Relaxed structures from a DFT study of these cases:
- an O vacancy with added F near the interface of Al2O3 on In0.5Ga0.5As(110)
- an O vacancy near the interface of Al2O3 on In0.5Ga0.5As(110)

They can include metastable forms and reference structures, such as a clean host or a free molecule. Learned potentials proposed many of the starting structures, and made any amorphous part.

A periodic cell (Al60As54FGa30H4In24O89, charge +1), relaxed in r2SCAN:
262
Lattice="11.849 0 0 0 12.4576 0 0.4713 -0.3127 30.4117" pbc="T T T"
As 1.628 4.133 0.132
As 1.602 8.247 0.173
As 7.343 8.283 0.156
As 1.613 12.449 0.308
As 7.81 4.175 0.435
Ga 3.063 6.202 0.474
Ga 9.055 1.931 0.645
Ga 8.883 6.485 0.659
Ga 8.914 10.055 0.713
Ga 2.708 10.309 0.818
As 7.708 12.306 0.785
Ga 2.732 2.106 0.867
H 8.51 12.318 2.071
In 0.189 4.134 2.34
In 0.248 8.229 2.423
In 6.03 8.213 2.438
In 6.087 4.172 2.479
In 0.134 12.361 2.486
As 10.459 2.035 2.634
As 4.43 2.121 2.617
As 4.403 6.168 2.566
As 10.414 6.209 2.557
As 10.414 10.245 2.635
As 4.376 10.257 2.61
In 5.813 12.399 2.672
Ga 8.962 2.004 4.641
As 1.658 4.106 4.561
As 7.627 4.092 4.606
Ga 3.089 6.142 4.641
Ga 8.997 6.173 4.62
As 1.709 8.208 4.606
As 7.593 8.226 4.569
Ga 8.953 10.299 4.642
As 1.694 12.384 4.617
Ga 3.025 2.041 4.68
Ga 3.035 10.295 4.694
As 7.565 12.386 4.654
In 11.916 4.068 6.646
In 11.916 8.218 6.644
As 4.396 2.002 6.744
As 10.323 1.985 6.714
In 6.019 4.065 6.689
As 4.414 6.13 6.717
As 10.324 6.143 6.707
In 6.009 8.207 6.667
As 4.418 10.291 6.738
As 10.323 10.301 6.694
In 11.928 12.375 6.68
In 5.995 12.383 6.752
Ga 3.012 6.128 8.748
As 1.651 8.207 8.738
Ga 3.001 1.989 8.797
Ga 8.963 1.976 8.791
As 7.6 4.046 8.788
As 1.634 4.057 8.762
Ga 8.958 6.128 8.778
As 7.602 8.205 8.758
Ga 3.022 10.279 8.781
Ga 8.954 10.29 8.75
As 1.656 12.357 8.781
As 7.594 12.365 8.822
In 5.975 4.021 10.847
As 4.4 6.11 10.791
In 5.993 8.182 10.825
In 11.906 8.198 10.813
As 4.408 10.262 10.836
As 10.297 10.276 10.821
In 5.965 -0.093 10.877
In 11.916 -0.111 10.866
As 4.361 1.963 10.878
As 10.3 1.957 10.889
In 11.905 4.029 10.863
As 10.309 6.11 10.867
Ga 3.046 6.107 12.831
Ga 8.84 10.299 12.809
Ga 8.907 1.943 12.949
As 1.699 4.031 12.925
Ga 8.889 6.072 12.9
As 1.686 8.189 12.869
As 7.549 8.162 12.941
Ga 3.092 10.248 12.917
As 1.701 12.3 12.941
As 7.486 -0.093 13.008
Ga 3.04 1.944 12.978
As 7.516 4.013 12.977
In 11.788 8.163 14.81
As 10.221 10.239 14.821
As 10.428 1.974 14.934
As 10.312 6.032 14.923
In 11.847 12.282 14.92
In 12.008 4.031 15.027
As 4.288 6.084 14.96
In 5.931 8.114 15.017
As 4.44 10.255 15.025
As 4.372 1.945 15.13
In 5.932 4.027 15.092
In 6.091 -0.076 15.286
Ga 8.579 10.308 16.614
Ga 2.525 6.329 16.681
Ga 2.737 9.941 16.776
Ga 2.785 1.941 17.028
As 7.856 3.858 16.958
Ga 9.016 6.022 17.005
As 1.621 12.207 17.008
As 1.051 8.197 17.088
Ga 9.498 1.867 17.201
As 7.534 8.051 17.16
As 1.453 4.143 17.323
As 7.741 0.003 17.402
O 3.558 6.661 18.25
H 3.505 9.48 18.193
H 7.14 3.888 18.287
O 10.722 2.785 18.431
F 10.571 9.961 18.432
O 9.971 5.544 18.817
O 3.434 1.475 18.902
Al 11.302 4.394 19.041
O 10.446 0.45 19.094
O 5.021 4.118 19.119
Al 2.171 0.162 19.334
Al 11.102 11.402 19.345
Al 3.859 5.378 19.397
Al 3.908 8.01 19.362
Al 7.117 8.513 19.617
O 5.315 9.12 19.568
O 8.197 9.927 19.65
O 0.888 11.194 19.836
O 8.828 7.683 19.855
Al 9.817 9.1 19.862
Al 11.149 1.825 19.958
Al 4.05 2.744 19.979
O 6.366 11.602 20.099
O 2.837 4.158 20.214
Al 9.042 6.042 20.249
O 3.311 11.291 20.218
O 1.122 1.388 20.258
O 2.351 8.387 20.322
O 5.966 2.344 20.427
Al 6.276 4.067 20.384
O 0.751 5.729 20.434
O 4.613 6.656 20.392
Al 4.963 10.645 20.397
O 7.389 5.426 20.506
Al 2.013 10.114 20.591
O 10.934 3.615 20.704
O 11.355 8.551 20.704
Al 6.362 0.725 20.792
O 10.172 10.738 20.799
Al 8.14 11.247 20.765
Al 0.873 7.409 20.911
O 8.098 0.575 21.122
O 6.795 8.004 21.391
Al 1.72 4.658 21.491
Al 5.948 6.411 21.554
O 10.708 1.217 21.706
O 3.568 2.178 21.658
Al 1.872 1.825 21.792
O 5.45 4.594 21.869
O 9.879 5.961 21.863
Al 11.29 9.966 22.03
O 5.251 0.422 22.069
O 5.036 10.2 22.142
Al 10.26 4.228 22.241
O 1.285 9.974 22.194
Al 9.054 1.451 22.26
O 7.821 10.517 22.391
O 1.16 3.247 22.506
O 8.785 3.183 22.62
Al 6.527 9.276 22.578
O 2.679 5.476 22.723
O 0.628 7.112 22.728
O 1.452 0.535 22.962
Al 4.841 1.993 22.993
Al 10.687 7.17 23.015
Al 11.504 0.452 23.085
O 5.216 6.671 23.129
O 10.474 8.902 23.194
Al 4.386 5.078 23.338
O 11.104 11.263 23.323
Al 4.793 11.628 23.267
O 8.994 0.462 23.727
O 11.173 4.423 23.729
Al 2.023 9.683 23.775
O 6.487 1.988 23.869
Al 2.016 6.644 23.93
O 2.941 8.204 23.865
O 4.317 3.449 24.026
Al 8.005 11.415 23.962
Al 7.619 3.335 24.119
O 4.122 0.761 24.16
O 6.205 8.762 24.205
O 3.259 10.919 24.167
O 6.306 11.72 24.187
Al 0.506 3.037 24.312
O 11.221 1.599 24.384
Al 4.583 7.685 24.416
Al 2.378 0.608 24.495
O 10.167 6.74 24.634
Al 10.753 10.058 24.623
O 6.913 4.78 24.655
O 2.105 2.286 24.947
O 3.676 6.049 24.917
O 0.73 9.696 24.938
O 8.902 10.294 24.965
Al 9.541 1.317 25.248
Al 6.039 0.688 25.289
Al 11.277 5.368 25.281
O 8.849 2.957 25.355
O 0.957 6.423 25.403
Al 3.735 2.843 25.574
O 12.129 3.872 25.877
Al 6.602 8.542 25.927
O 2.085 -0.153 26.049
O 7.76 0.501 25.966
Al 3.37 11.087 26.008
O 7.566 7.04 26.078
O 4.867 8.216 26.138
Al 9.316 7.063 26.171
O 5.051 1.846 26.335
Al 6.88 5.348 26.292
O 4.989 11.524 26.309
O 10.807 10.357 26.388
O 3.029 4.028 26.744
Al 3.826 5.648 26.66
O 10.242 5.681 26.777
O 2.562 9.76 26.839
Al 0.689 9.983 26.791
Al 9.021 10.136 26.802
O 10.123 1.462 26.895
O 7.177 9.861 26.941
O 5.415 5.476 27.108
Al 9.023 3.096 27.165
Al 1.222 6.857 27.153
Al 1.361 3.707 27.281
O 9.487 8.405 27.296
O 2.94 7.007 27.434
O 7.773 4.356 27.481
Al 3.778 8.608 27.524
O 12.184 8.313 27.593
Al 7.959 0.385 27.737
Al 5.8 10.781 27.706
Al 1.789 0.353 27.84
O 0.978 2.006 27.828
O 0.781 5.314 27.964
O 0.528 11.492 27.971
O 9.112 11.509 27.987
Al 4.992 1.255 28.089
O 3.434 0.566 28.247
O 6.32 -0.073 28.308
Al 11.121 1.894 28.265
O 8.064 2.039 28.27
O 10.438 3.544 28.334
Al 10.895 5.245 28.372
O 4.774 9.631 28.487
Al 10.701 8.285 28.638
Al 6.969 3.372 28.845
Al 10.754 11.516 28.805
O 5.445 2.628 29.016
O 10.533 6.639 29.368
O 10.717 0.743 29.519
O 10.6 9.845 29.502
H 4.605 5.898 29.739

A periodic cell (Al60As54FGa30H4In24O89, charge +1), relaxed in r2SCAN:
262
Lattice="11.849 0 0 0 12.4576 0 0.4713 -0.3127 30.4117" pbc="T T T"
As 1.656 4.132 0.138
As 1.635 8.239 0.175
As 7.348 8.274 0.17
As 1.646 12.445 0.308
As 7.814 4.169 0.42
Ga 3.092 6.194 0.479
Ga 9.066 1.92 0.617
Ga 8.89 6.473 0.655
Ga 8.92 10.049 0.711
Ga 2.75 10.303 0.795
As 7.723 12.299 0.798
Ga 2.764 2.105 0.86
H 8.531 12.32 2.08
In 0.214 4.128 2.336
In 0.269 8.225 2.413
In 6.116 4.168 2.475
In 6.05 8.211 2.451
In 0.162 12.357 2.475
As 10.478 2.029 2.613
As 4.459 2.12 2.621
As 4.431 6.162 2.574
As 10.436 6.203 2.55
As 10.438 10.243 2.626
As 4.402 10.255 2.61
In 5.837 12.396 2.682
Ga 8.995 2.001 4.628
As 1.683 4.103 4.562
As 7.662 4.09 4.602
Ga 3.114 6.138 4.639
Ga 9.03 6.171 4.615
As 1.736 8.206 4.598
As 7.627 8.224 4.573
Ga 8.984 10.299 4.633
As 1.723 12.385 4.612
Ga 3.054 2.042 4.676
Ga 3.061 10.295 4.686
As 7.595 12.385 4.662
In 11.948 4.066 6.646
In 11.95 8.219 6.635
As 4.43 2.004 6.744
As 10.356 1.983 6.709
In 6.054 4.066 6.68
As 4.446 6.129 6.715
As 10.359 6.144 6.708
In 6.041 8.207 6.664
As 4.45 10.292 6.735
As 10.359 10.303 6.686
In 0.114 12.376 6.672
In 6.028 12.384 6.758
Ga 3.047 6.129 8.742
As 1.689 8.212 8.729
Ga 8.99 10.294 8.734
As 7.629 -0.09 8.834
Ga 3.041 1.992 8.795
Ga 9.001 1.976 8.784
As 7.642 4.047 8.78
As 1.67 4.057 8.765
Ga 8.996 6.131 8.775
As 7.641 8.209 8.755
Ga 3.06 10.284 8.776
As 1.695 12.362 8.774
In 6.021 4.022 10.833
As 4.452 6.11 10.777
In 6.032 8.187 10.816
In 11.942 8.202 10.799
As 4.451 10.268 10.837
As 10.335 10.285 10.804
In 6.009 -0.088 10.897
In 11.958 -0.105 10.855
As 4.404 1.969 10.883
As 10.336 1.961 10.891
In 11.946 4.033 10.866
As 10.348 6.114 10.872
Ga 3.119 6.11 12.821
As 1.751 8.178 12.836
Ga 8.871 10.302 12.78
Ga 8.939 1.961 12.945
As 1.754 4.047 12.922
Ga 8.933 6.086 12.905
As 7.586 8.171 12.936
Ga 3.131 10.252 12.91
As 1.75 12.31 12.928
Ga 3.086 1.953 12.98
As 7.557 4.029 12.972
As 7.523 -0.087 13.053
As 10.344 10.217 14.721
In 11.871 8.121 14.773
As 10.514 2.004 14.89
In 11.914 12.296 14.918
In 12.073 4.083 15.026
As 10.326 6.041 14.953
As 4.338 6.104 14.968
In 6.003 8.117 15.035
As 4.448 10.216 15.046
In 5.975 4.04 15.078
As 4.405 1.977 15.156
In 6.026 -0.107 15.278
Ga 8.795 10.157 16.544
Ga 2.561 6.368 16.683
Ga 2.731 9.977 16.799
As 7.884 3.884 16.979
As 1.675 12.271 16.975
Ga 2.803 2.009 17.05
Ga 9.629 2.041 17.146
Ga 9.062 6.053 17.071
As 1.057 8.221 17.08
As 8.039 -0.023 17.152
As 7.571 8.081 17.21
As 1.473 4.196 17.336
O 3.581 6.72 18.248
H 3.473 9.538 18.233
H 7.189 3.81 18.318
O 10.789 2.837 18.452
F 10.506 9.983 18.478
O 3.409 1.526 18.908
O 9.963 5.617 18.875
O 10.393 0.435 19.099
O 5.005 4.168 19.116
Al 11.329 4.486 19.156
Al 2.173 0.173 19.331
Al 3.842 5.426 19.401
Al 3.887 8.063 19.39
Al 11.132 11.409 19.391
Al 7.871 11.825 19.492
O 5.3 9.2 19.578
Al 7.098 8.641 19.706
O 8.135 10.119 19.689
O 0.949 11.189 19.71
O 6.074 11.891 19.757
O 8.769 7.82 19.926
Al 11.121 1.831 19.968
Al 4.015 2.793 20.001
Al 9.749 9.25 20.03
O 2.819 4.202 20.223
O 1.084 1.374 20.255
Al 8.989 6.153 20.279
O 2.292 8.394 20.321
O 3.275 11.333 20.269
Al 6.241 4.125 20.404
O 0.681 5.689 20.412
O 4.55 6.706 20.421
Al 4.932 10.734 20.404
O 5.867 2.415 20.5
O 7.352 5.484 20.487
Al 1.987 10.131 20.605
O 10.89 3.605 20.73
O 8.002 0.657 20.838
Al 6.241 0.791 20.838
O 11.257 8.457 20.812
O 10.379 10.74 20.843
Al 0.813 7.388 20.921
O 6.721 8.021 21.406
Al 1.689 4.651 21.513
Al 5.882 6.456 21.58
O 10.645 1.188 21.672
O 3.511 2.174 21.658
Al 1.821 1.804 21.801
O 5.413 4.647 21.877
O 9.821 5.964 21.874
O 5.197 0.396 22.099
Al 8.954 1.372 22.132
Al 11.28 9.956 22.133
O 5.042 10.248 22.124
Al 10.171 4.213 22.243
O 1.264 9.99 22.211
O 1.122 3.238 22.503
O 7.843 10.368 22.489
O 8.707 3.134 22.555
Al 6.522 9.294 22.614
O 2.65 5.471 22.73
O 0.601 7.058 22.73
O 1.385 0.526 22.965
Al 4.765 1.988 23.006
Al 10.656 7.178 23.013
Al 11.425 0.446 23.076
O 5.164 6.686 23.162
O 10.498 8.897 23.311
Al 4.775 11.609 23.319
Al 4.358 5.087 23.363
O 11.089 11.268 23.413
O 8.898 0.462 23.649
O 11.106 4.395 23.718
O 6.428 1.996 23.843
Al 1.986 9.682 23.803
Al 1.98 6.627 23.947
O 2.885 8.196 23.891
Al 7.988 11.343 23.89
O 4.261 3.446 24.024
Al 7.582 3.33 24.071
O 4.054 0.76 24.162
O 6.092 8.777 24.239
O 3.236 10.896 24.187
O 6.292 11.742 24.221
Al 0.44 3.018 24.302
O 11.149 1.595 24.363
Al 4.531 7.696 24.45
Al 2.316 0.59 24.501
O 6.86 4.767 24.62
O 10.109 6.701 24.618
Al 10.732 10.082 24.713
O 3.626 6.039 24.934
O 2.044 2.271 24.951
O 0.718 9.719 24.994
O 8.908 10.372 25.044
Al 9.455 1.303 25.202
Al 6.068 0.737 25.263
O 8.807 2.967 25.314
Al 11.223 5.353 25.267
O 0.908 6.408 25.408
Al 3.688 2.816 25.569
O 12.077 3.861 25.863
Al 6.545 8.533 25.944
O 7.746 0.57 25.974
Al 3.328 11.059 26.028
O 2.055 -0.167 26.062
O 7.517 7.026 26.06
Al 9.268 7.044 26.156
O 4.821 8.178 26.193
O 5.031 1.835 26.319
Al 6.839 5.329 26.262
O 4.939 11.463 26.344
O 10.793 10.323 26.494
O 2.99 4.005 26.74
Al 3.791 5.628 26.671
O 10.204 5.673 26.773
Al 0.682 9.959 26.846
Al 8.975 10.12 26.841
O 10.083 1.459 26.851
O 2.538 9.74 26.893
O 7.138 9.831 26.976
Al 8.99 3.08 27.129
O 5.383 5.428 27.099
Al 1.188 6.826 27.159
Al 1.318 3.689 27.254
O 9.44 8.372 27.298
O 7.745 4.343 27.452
O 2.903 6.975 27.462
O 12.162 8.279 27.62
Al 3.746 8.584 27.581
Al 7.927 0.391 27.738
Al 5.761 10.759 27.736
Al 1.767 0.359 27.841
O 0.94 1.999 27.821
O 0.745 5.281 27.965
O 0.528 11.489 28.004
O 9.063 11.51 28.004
Al 4.974 1.253 28.076
Al 11.076 1.877 28.225
O 6.292 -0.079 28.305
O 3.405 0.601 28.252
O 8.053 2.04 28.28
O 10.401 3.526 28.314
Al 10.857 5.224 28.359
Al 10.66 8.262 28.628
O 4.747 9.608 28.552
Al 6.953 3.374 28.829
Al 10.727 11.496 28.771
O 5.433 2.623 29.009
O 10.51 6.615 29.37
O 10.691 0.732 29.492
O 10.571 9.828 29.49
H 4.643 5.894 29.752

A periodic cell (Al60As54FGa30H4In24O89, charge +1), relaxed in r2SCAN:
262
Lattice="11.849 0 0 0 12.4576 0 0.4713 -0.3127 30.4117" pbc="T T T"
As 1.646 4.122 0.147
As 1.625 8.232 0.182
As 7.353 8.272 0.154
As 1.642 12.435 0.313
As 7.817 4.172 0.426
Ga 3.079 6.185 0.486
Ga 9.069 1.921 0.61
Ga 8.897 6.473 0.646
Ga 8.924 10.05 0.696
Ga 2.742 10.295 0.802
As 7.727 12.299 0.792
Ga 2.749 2.093 0.871
H 8.531 12.319 2.075
In 0.2 4.124 2.338
In 0.258 8.222 2.415
In 6.047 8.204 2.433
In 6.105 4.167 2.467
In 0.15 12.351 2.471
As 10.468 2.025 2.613
As 4.451 2.115 2.621
As 4.421 6.16 2.576
As 10.426 6.201 2.552
As 4.398 10.247 2.61
As 10.425 10.239 2.624
In 5.828 12.392 2.665
Ga 8.975 1.996 4.616
As 1.669 4.1 4.562
As 7.643 4.086 4.597
Ga 3.098 6.137 4.638
Ga 9.011 6.167 4.609
As 1.721 8.204 4.601
As 7.608 8.219 4.567
Ga 8.964 10.294 4.625
As 1.709 12.379 4.607
Ga 3.038 2.037 4.671
Ga 3.047 10.29 4.681
As 7.576 12.38 4.653
In 11.925 4.062 6.637
In 11.925 8.215 6.629
As 4.405 2 6.742
As 10.335 1.978 6.693
In 6.026 4.062 6.667
As 4.42 6.126 6.718
As 10.337 6.139 6.702
In 6.016 8.202 6.653
As 4.426 10.286 6.733
As 10.334 10.298 6.681
In 6.002 12.379 6.745
In 11.939 12.37 6.658
Ga 3.014 6.126 8.742
As 1.654 8.207 8.73
As 7.611 8.203 8.748
Ga 8.957 10.289 8.724
Ga 3.008 1.987 8.788
Ga 8.969 1.972 8.756
As 7.612 4.043 8.766
As 1.639 4.054 8.761
Ga 8.966 6.127 8.762
Ga 3.027 10.277 8.769
As 1.663 12.355 8.763
As 7.598 12.363 8.822
In 5.983 4.021 10.811
As 4.414 6.108 10.779
In 5.998 8.181 10.806
In 11.9 8.197 10.796
As 4.418 10.261 10.828
As 10.29 10.277 10.802
In 11.913 12.345 10.831
In 5.973 -0.095 10.88
As 4.372 1.965 10.873
As 10.297 1.958 10.857
In 11.905 4.032 10.855
As 10.302 6.11 10.867
Ga 3.078 6.113 12.823
As 1.709 8.178 12.833
Ga 8.823 10.289 12.78
Ga 8.887 1.958 12.894
As 1.717 4.047 12.911
Ga 8.877 6.081 12.894
As 7.525 8.164 12.946
Ga 3.098 10.243 12.899
As 1.722 12.303 12.891
As 7.478 -0.093 13.04
Ga 3.044 1.95 12.962
As 7.497 4.022 12.96
As 10.313 10.214 14.71
As 10.476 2.008 14.804
In 11.849 8.124 14.786
In 11.871 12.299 14.849
As 10.292 6.048 14.924
In 12.026 4.084 15.003
As 4.268 6.099 14.988
In 5.885 4.026 15.052
In 5.941 8.118 15.056
As 4.385 10.223 15.051
As 4.315 1.956 15.16
In 5.973 -0.105 15.26
Ga 8.764 10.18 16.531
Ga 2.507 6.363 16.734
Ga 2.675 9.976 16.82
As 7.816 3.901 16.91
Ga 9.456 1.994 16.982
Ga 9.015 6.06 17.025
As 1.509 12.242 17.014
Ga 2.697 1.969 17.052
As 1.013 8.21 17.107
As 7.952 -0.028 17.158
As 7.556 8.101 17.202
As 1.381 4.16 17.349
H 3.484 9.541 18.218
H 7.165 3.781 18.265
O 3.566 6.711 18.269
O 10.625 2.609 18.404
F 10.609 9.899 18.505
O 9.919 5.527 18.81
O 3.386 1.516 18.884
Al 11.167 4.265 18.987
O 5.035 4.166 19.101
Al 2.197 0.153 19.336
O 10.147 0.215 19.268
Al 3.873 5.422 19.419
Al 3.943 8.065 19.397
Al 11.203 11.329 19.395
O 5.357 9.212 19.562
Al 8.188 11.907 19.564
Al 7.177 8.689 19.697
O 8.27 10.14 19.69
O 1.022 11.166 19.748
O 6.256 11.86 19.781
O 8.826 7.796 19.884
Al 11.012 1.714 19.977
Al 4.039 2.768 19.98
Al 9.833 9.201 20.066
O 1.021 1.32 20.222
O 2.87 4.178 20.223
Al 9.03 6.128 20.254
O 3.359 11.35 20.256
Al 6.265 4.115 20.395
O 4.617 6.704 20.407
O 2.375 8.416 20.355
Al 5.037 10.762 20.388
O 5.876 2.4 20.479
O 7.389 5.47 20.475
O 0.811 5.736 20.506
O 10.842 3.553 20.646
Al 2.089 10.145 20.656
Al 6.312 0.782 20.82
O 8.063 0.744 20.898
O 11.295 8.385 20.901
O 10.489 10.677 20.878
Al 0.914 7.395 20.995
O 6.79 8.034 21.39
Al 1.762 4.656 21.524
O 3.508 2.119 21.622
Al 5.949 6.46 21.564
O 10.652 1.191 21.715
Al 1.801 1.791 21.755
O 9.876 5.956 21.845
O 5.468 4.644 21.878
O 5.253 0.391 22.079
O 5.097 10.246 22.114
Al 8.975 1.421 22.216
Al 10.234 4.215 22.211
Al 11.352 9.928 22.188
O 1.332 9.98 22.244
O 1.133 3.232 22.466
O 7.898 10.376 22.498
O 8.751 3.176 22.596
Al 6.578 9.296 22.61
O 2.716 5.448 22.77
O 0.676 7.095 22.806
O 1.4 0.526 22.951
Al 4.792 1.973 22.971
Al 10.716 7.183 22.992
Al 11.444 0.437 23.104
O 5.224 6.696 23.145
Al 4.823 11.607 23.308
Al 4.439 5.084 23.378
O 10.535 8.891 23.357
O 11.137 11.258 23.447
O 8.944 0.46 23.692
O 11.161 4.397 23.698
O 6.473 2 23.827
Al 2.04 9.66 23.839
O 2.952 8.185 23.925
Al 8.031 11.34 23.907
O 4.298 3.427 23.996
Al 2.047 6.615 23.975
O 4.088 0.75 24.135
Al 7.602 3.353 24.093
O 6.157 8.778 24.24
O 3.287 10.886 24.191
O 6.334 11.747 24.224
Al 0.477 3.02 24.287
O 11.18 1.603 24.378
Al 2.351 0.591 24.477
Al 4.603 7.69 24.453
O 10.151 6.683 24.599
O 6.828 4.761 24.655
Al 10.769 10.077 24.744
O 2.08 2.273 24.93
O 3.723 6.03 24.953
O 0.761 9.711 25.019
O 8.944 10.372 25.068
Al 9.488 1.319 25.229
Al 6.112 0.749 25.253
O 8.831 2.983 25.333
Al 11.272 5.354 25.254
O 0.97 6.393 25.429
Al 3.722 2.816 25.546
O 12.115 3.86 25.853
Al 6.601 8.542 25.949
O 2.096 -0.157 26.046
O 7.775 0.587 25.99
Al 3.372 11.069 26.027
O 7.562 7.025 26.058
Al 9.316 7.04 26.141
O 4.88 8.185 26.197
O 5.055 1.831 26.305
Al 6.866 5.343 26.294
O 4.982 11.463 26.353
O 10.834 10.328 26.523
O 3.034 4.004 26.728
Al 3.846 5.625 26.694
O 10.256 5.676 26.767
O 10.118 1.476 26.87
O 2.586 9.749 26.899
Al 0.729 9.958 26.862
Al 9.011 10.122 26.861
O 7.178 9.833 26.996
Al 9.026 3.092 27.149
Al 1.357 3.692 27.239
O 5.429 5.446 27.169
Al 1.236 6.824 27.172
O 9.483 8.367 27.29
O 7.786 4.357 27.467
O 2.952 6.98 27.468
O 12.206 8.277 27.631
Al 3.798 8.588 27.577
Al 5.796 10.761 27.749
Al 1.802 0.367 27.82
Al 7.953 0.401 27.753
O 0.976 2.006 27.815
O 0.79 5.277 27.971
O 0.573 11.497 28.006
O 9.094 11.522 28.01
Al 4.999 1.252 28.068
Al 11.116 1.889 28.242
O 6.32 -0.074 28.317
O 3.433 0.594 28.255
O 8.081 2.05 28.293
O 10.436 3.536 28.332
Al 10.9 5.23 28.359
Al 10.698 8.261 28.626
O 4.785 9.608 28.564
Al 6.971 3.385 28.829
Al 10.764 11.5 28.764
O 5.452 2.63 28.99
O 10.537 6.616 29.371
O 10.723 0.735 29.498
O 10.594 9.831 29.486
H 4.63 5.882 29.762
